First-principles data

When amorphous ScYO3 on 4H-SiC is calculated with r²SCAN with hybrid band edges (remark: a learned potential made the glass; this method failed a lab check: barrier for electrons), the conduction band offset (insulator relative to the semiconductor) is 0.345 eV.
When cubic MgO(100) contacted by orthorhombic NiB(010) is calculated with r²SCAN+rVV10 with HSE06 band edges (remark: this method failed a lab check: a barrier's change between two metals on one substrate), the Schottky barrier to the conduction band is 3.19 eV and the Schottky barrier to the valence band is 3.51 eV.
When a WSi2/SiGe(110) stack is calculated with r²SCAN with HSE06 band edges, the Schottky barrier to the conduction band is 0.711 eV and the Schottky barrier to the valence band is 0.323 eV.
When a Ti2AlC/InAs(001) stack is calculated with r²SCAN with HSE06 band edges (remark: this method failed a lab check: a barrier's change between two contacts on one III–V crystal; this method failed a lab check: a barrier's change between two nitrides or other such compounds on Si or Ge), the Schottky barrier to the conduction band is -0.626 eV and the Schottky barrier to the valence band is 0.875 eV.